bilayer of α-In2Se3-type In2Te3 (fourfold side up) on α-In2Se3-type In2Te3 (fourfold side down) in AbBcA CaBbC stacking, sites lettered from the bottom, anions in capitals | optB86b-vdW (remark: not checked against measurements; a layer's own planes slip at some shifts, so it may keep its form only by symmetry; sensitive to the choice of valence shells) | energy relative to AbBcA BcAaB stacking: 41.39 meV per unit cell | interlayer spacing between the facing atomic planes: 3.134 Å
bilayer of α-In2Se3-type Ga2Te3 (fourfold side up) on α-In2Se3-type Ga2Te3 (fourfold side down) midway between AbBcA BcAaB and AbBcA CaBbC stacking, sites lettered from the bottom, anions in capitals | HSE06-D3(BJ) on r2SCAN+rVV10 geometries (remark: not checked against measurements; a layer's own planes slip at some shifts, so it may keep its form only by symmetry; rough at this method's coarser settings; sensitive to the layer spacing, which this method didn't relax) | energy relative to AbBcA BcAaB stacking: 35.47 meV per unit cell